Computed values

Mg<sub>5</sub>TiO<sub>10</sub>B<sub>2</sub> (No. 26) by r²SCAN → electron mass parallel to the a-axis 1.6 m_0
CrMg<sub>2</sub>Y<sub>3</sub>S<sub>8</sub> (No. 166) by r²SCAN → principal component of the electric field gradient at the yttrium site 2.86 ×10²¹ V/m², Y quadrupolar asymmetry parameter η<sub>Q</sub> 0.39, principal component of the electric field gradient at the magnesium site 0.058 ×10²¹ V/m², Mg quadrupolar asymmetry parameter η<sub>Q</sub> 0.03, unsigned quadrupole coupling constant (QCC) of Mg 0.278 MHz, highest ν<sub>NQR</sub>(Mg) 0.083 MHz
AgMg<sub>4</sub>As<sub>3</sub>O<sub>12</sub> (No. 122) by r2SCAN shifted to the HSE06 gap → n(0) 1.76, high-frequency dielectric constant 3.08, index of refraction at 589 nm 1.78, birefringence Δn at long wavelengths 0.034, double refraction for 589 nm light 0.036, V-number 53
h-ditungsten trinitride by r2SCAN+rVV10 → Fermi-level DOS projected onto W 5d orbitals (per eV per W atom) 0.40, Fermi-level DOS projected onto N 2p orbitals (per eV per N atom) 0.31